ωB97X-D3(BJ) run on gaseous Se(iPr)Cl⁺, doublet, cation of: chloro(isopropyl)selenium finished: Se–C distance (center to ligand) = 1.954 Å, R_Se–Cl = 2.068 Å, bond angle ∠(C–Se–Cl) = 101 °
r2SCAN ΔSCF on r2SCAN+rVV10 geometries run on adsorbate-free Rh (111) facet, Al atom (bonded to 3 C, and to 3 Rh of the surface) of intact adsorbed AlMe3, surface concentration Γ = 1.01 nm⁻² (remark: not checked against measurements) finished: core-level Al 2p3/2 binding-energy shift (relative to Al bonded to 3 C in gaseous AlMe3, after adding the adsorbate-free surface's work function) = -1.45 eV, initial-state part of the Al 2p3/2 shift (relative to Al bonded to 3 C in gaseous AlMe3, after adding the adsorbate-free surface's work function) = 1.58 eV, final-state (screening) part of the Al 2p3/2 shift (relative to Al bonded to 3 C in gaseous AlMe3, after adding the adsorbate-free surface's work function) = -3.03 eV
RPBE//rev-vdW-DF2 run on SiH3OC(CH3)(CHC(CH3)(O)) adsorbed on Cu(111) (remark: the same calculation in rev-vdW-DF2 missed its lab check; a lower, chelated state may have been missed; some starts fell apart, so it may be short-lived) finished: Ead (negative = bound) = 0.87 eV, formation energy (gas-phase reference states: CH4, H2O, SiH4, H2) = 7.07 eV
CCSD(T)//ωB97X-D3(BJ) run on CFBrI⁺ + Cl + 2e⁻ channel in electron ionization of gaseous CFClBrI finished: thermochemical threshold at 0 K = 10.94 eV